GLLB-SC gives Ga7AlN8 (P3m1, trigonal) ((0001) in-plane biaxial strain of +1%) a calculated lowest direct bandgap of 3.383 eV.

GLLB-SC predicts that Cd2ZnS2Se (P3m1, trigonal) (applied [0001]–[1-100] shear of +2.25%) has a calculated lowest direct bandgap of 1.487 eV.

GLLB-SC predicts that Mg5HgS6 (P3m1, trigonal) has a calculated lowest direct bandgap of 2.710 eV.

PBE predicts that Na3BrI2 (P-3m1, trigonal) has a calculated lowest direct bandgap of 3.362 eV.

r2SCAN gives a two-dimensional crystal of Sn4S5Se3 a calculated lowest direct bandgap of 1.380 eV.

HSE06@PBE predicts that zinc-blende GaP (+2.4% (001) biaxial strain, out-of-plane dimension fixed) has a calculated lowest direct bandgap of 1.918 eV. When unstrained GaP (F-43m) is measured, the smallest direct gap is 2.74 eV (gap at the Γ point).

GLLB-SC predicts that a two-dimensional crystal of InSbSe2Te has a calculated lowest direct bandgap of 1.644 eV.

HSE06 predicts that CdHgTe2 (P-4m2) (+2% uniaxial strain along [100], other dimensions held) has a calculated lowest direct bandgap of 0.466 eV.

GW (G0W0@PBE) predicts that MgZnSe2 (P-4m2, tetragonal) has a calculated lowest direct bandgap of 2.728 eV.

HSE06 gives LiLaSb2O7 (I-4m2) a calculated lowest direct bandgap of 1.708 eV.

HSE03 predicts that Pb2SnTiO6 (P21/c, monoclinic) has a calculated lowest direct bandgap of 2.465 eV.

PBE+D3(BJ) gives InAlN2 (P3m1, trigonal) ((0001) in-plane biaxial strain of +1%) a calculated lowest direct bandgap of 0.997 eV. Measurements on Al0.5In0.5N (alloy, wurtzite, P63mc) find an optical gap of 2.56 eV (film, sputtered on sapphire, degenerate n-type 10^20-10^21 cm-3, Burstein-Moss shifted).

GW (G0W0@PBE) predicts that Ca2NH (P-3m1) has a calculated lowest direct bandgap of 2.642 eV.

PBEsol gives Zn2STe (P3m1, trigonal) ((11-20) in-plane biaxial strain of -0.75%) a calculated lowest direct bandgap of 0.208 eV.

HSE06 predicts that InSe (I4/mcm) (on the lattice of InTe) has a calculated lowest direct bandgap of 0.686 eV. When unstrained InSe (rhombohedral, R3m) is measured, the smallest direct gap is 1.35 eV.

HSE06 predicts that PbSnCSe (R3m, rhombohedral) (under 2 GPa) has a calculated lowest direct bandgap of 1.332 eV.

HSE06@PBE predicts that a two-dimensional crystal of Ge2NCl has a calculated lowest direct bandgap of 1.827 eV.

HSE06 gives Na4MgTe2Cl2 (I4/mmm) (-1.5% uniaxial strain along [110]) (remark: doubtful: the step to a band edge, which was taken from another method's bands, may not hold here) a calculated lowest direct bandgap of 1.980 eV.

PW91 predicts that HfSSe (R3m) (remark: doubtful: the gap is so narrow that the bands may be crossed or inverted) has a calculated lowest direct bandgap of 0.962 eV.

PBEsol gives Pb3HfTi2O9 (Cmmm) (at 2 GPa) a calculated lowest direct bandgap of 1.921 eV.

HSE06@PBE gives In3Ga2AlP6 (P3m1, trigonal) (+2.4% (0001) biaxial strain, out-of-plane dimension fixed) a calculated lowest direct bandgap of 1.309 eV.

PBE predicts that TiSiO4 (Cmmm, orthorhombic) has a calculated lowest direct bandgap of 1.119 eV.

PBEsol gives Zn3InScO6 (R3m, rhombohedral) (+1% strain applied along the [11-20] axis) a calculated lowest direct bandgap of 0.992 eV.

GW (G0W0@PBE) predicts that LiBaAs (P-6m2, hexagonal) has a calculated lowest direct bandgap of 1.088 eV.

PBE predicts that Mg3ZnO4 (Cmmm, orthorhombic) has a calculated lowest direct bandgap of 3.233 eV.

RPBE gives BiSbS3 (Pnma) (on the lattice of BiSbSe3) a calculated lowest direct bandgap of 1.353 eV.

HSE06@PBE gives KNaSbNbO6 (F-43m, cubic) ((110) in-plane biaxial strain of +1.5%) a calculated lowest direct bandgap of 3.887 eV.

HSE06 gives Hf2ZrTiO8 (Pmm2, orthorhombic) a calculated lowest direct bandgap of 3.796 eV.

SCAN predicts that Al2SeS (Pmn21, orthorhombic) (-0.5% strain applied along the [001] axis) has a calculated lowest direct bandgap of 2.012 eV.

r2SCAN gives In3Ga2AlSb6 (C222, orthorhombic) a calculated lowest direct bandgap of 0.310 eV.

PBE+D3 gives Ga2Al3P5 (C2, monoclinic) a calculated lowest direct bandgap of 2.094 eV.

HSE06 gives RbCuTiN2 (P-4m2) a calculated lowest direct bandgap of 2.262 eV.